DFT results

Calculations on [Ba(H₃SiO₄)(H₂O)₇]⁺ in aqueous solution (dodecahedral, singlet, ligand bound by 1 OH, protonated at O ×2 and coordinated O; ligand, in any protonation state: silicate) with B3LYP-D4/C-PCM with 12 explicit outer waters yield a mean bond length from Ba to the ligand's OH of 2.956 Å, a mean bond length from Ba to water of 2.856 Å, a number of hydrogen bonds donated to the outer waters of 13 and a number of hydrogen bonds accepted from the outer waters of 6.